DFT results

[r2SCAN] P substituting for Al at the coincidence interface of Al-terminated θ-CuAl2(001) with Ti(0001), interfacial solute density of one atom per 1.08 nm², 3:15 surface cells in coincidence at 15°, titanium layer strained by 0.1% and -3.6% (remark: not checked against measurements; an idealized interface, with no sites tried inside the Ti; the partner has distorted; may depend strongly on the coverage; the host has moments that may be an artifact; the interface was relaxed in a higher electronic state; the conductor would break within itself first; the fracture surfaces are metastable): substitutional-solute segregation energy to the CuAl2 fracture surface from bulk CuAl2 (negative for favorable segregation) = -0.66 eV